Calculated properties

compound  system  method  remark  formation energy ΔEf with respect to solid ruthenium and gaseous CH4, H2O and H2 [eV]
Ru(acac)2 adsorbed on Al-terminated RuAl(100) precovered with 7.4 Al per nm²  1.61 nm² cell, acac: acetylacetonate  rev-vdW-DF2  this method missed its lab check on clean surfaces  6.40